DFT results

crystal	case	method	remark	result
a-InGaZnO (In:Ga:Zn = 1:4:1)	Ga atom (bonded to 4 O; 3.21 Å from the defect) at interstitial H (charge +1; as a hydroxyl; nearest metals Ga at 2.5 Å, In at 2.7 Å, Ga at 2.8 Å, In at 3.1 Å and Ga at 3.2 Å)	HSE06 on r2SCAN geometries	such values missed their lab check; a learned potential made the glass; the sign means little, as η is near 1	quadrupole coupling C_Q of ⁷¹Ga -14.6 MHz
amorphous Ga2O3	Ga atom (bonded to 5 O; 3.57 Å from the defect) at interstitial H (charge -1; as H on metal; nearest metals Ga at 1.6 Å, Ga at 1.9 Å, Ga at 2.8 Å, Ga at 2.9 Å and Ga at 2.9 Å)	HSE06 on r2SCAN geometries	such values missed their lab check; a learned potential made the glass; usually not the lowest form at this charge; the sign means little, as η is near 1	quadrupole coupling C_Q of ⁷¹Ga 17.3 MHz
a-InGaZnO (In:Ga:Zn = 1:3:2)	Ga atom (neighbours O at 1.84, 1.84 and 1.84 Å; H at 1.64 Å; nearest metal Zn at 2.97 Å; 1.64 Å from the defect) at an O vacancy holding two H (charge 0; as two H on metals; the missing O was bonded to 2 In, 1 Ga and 1 Zn; nearest metals In at 1.6 Å, Ga at 1.8 Å, Zn at 2.7 Å, In at 3.3 Å and Ga at 3.8 Å)	LAK on r2SCAN geometries	such values missed their lab check; a learned potential made the glass; the structure isn't a minimum in HSE06; includes a lasting rearrangement of the glass	quadrupole coupling C_Q of ⁷¹Ga 12.5 MHz; field-gradient asymmetry η 0.31
amorphous phase of InGaZnO4 (270 K/ps quench)	Ga atom (bonded to 4 O; 3.81 Å from the defect) at interstitial H (charge +1; as a hydroxyl; nearest metals Zn at 2.3 Å, Zn at 2.4 Å, Ga at 2.5 Å, Ga at 2.8 Å and In at 3.2 Å)	HSE06 on r2SCAN geometries	such values missed their lab check; a learned potential made the glass	quadrupole coupling C_Q of ⁷¹Ga -9.2 MHz
a-InGaO (In:Ga = 1:1)	Ga atom (bonded to 4 O; 2.68 Å from the defect) at an O vacancy holding one H (charge +1; as H on metal; the missing O was bonded to 1 In and 3 Ga; nearest metals Ga at 1.8 Å, In at 2.0 Å, Ga at 2.5 Å, Ga at 2.7 Å and Ga at 3.0 Å)	LAK on r2SCAN geometries	such values missed their lab check; a learned potential made the glass	quadrupole coupling C_Q of ⁷¹Ga 18.9 MHz
a-InGaZnO (In:Ga:Zn = 1:1:4)	Ga atom (bonded to 4 O at 1.81 to 1.96 Å), pristine, quenched model 4	r2SCAN	such values missed their lab check; a learned potential made the glass	quadrupole coupling C_Q of ⁷¹Ga -24.0 MHz; field-gradient asymmetry η 0.57
a-InGaO (In:Ga = 1:5)	Ga atom (bonded to 4 O; 2.98 Å from the defect) at interstitial H (charge -1; as a hydroxyl; nearest metals Ga at 2.3 Å, Ga at 2.4 Å, In at 2.6 Å, Ga at 2.8 Å and Ga at 3.0 Å)	LAK on r2SCAN geometries	such values missed their lab check; a learned potential made the glass; metals trap two of the electrons, and in HSE06 such forms are almost never as stable as charge +1	quadrupole coupling C_Q of ⁷¹Ga 11.6 MHz
a-InGaZnO (In:Ga:Zn = 1:3:6)	Ga atom (bonded to 4 O; 2.36 Å from the defect) at interstitial H (charge +1; as a hydroxyl; nearest metals Ga at 2.4 Å, Zn at 2.6 Å, Zn at 2.7 Å, Zn at 2.8 Å and Ga at 3.2 Å)	LAK on r2SCAN geometries	such values missed their lab check; a learned potential made the glass	quadrupole coupling C_Q of ⁷¹Ga 12.1 MHz
a-InGaZnO (In:Ga:Zn = 1:2:1)	Ga atom (bonded to 4 O at 1.80 to 1.93 Å) (the higher in coupling of 2 such), pristine, quenched model 3	r2SCAN with semicore states	such values missed their lab check; a learned potential made the glass	quadrupole coupling C_Q of ⁷¹Ga 18.1 MHz
a-InGaO (In:Ga = 3:1)	Ga atom (bonded to 5 O at 1.84 to 2.07 Å), pristine, quenched model 2	r2SCAN with semicore states	such values missed their lab check; a learned potential made the glass	quadrupole coupling C_Q of ⁷¹Ga -16.2 MHz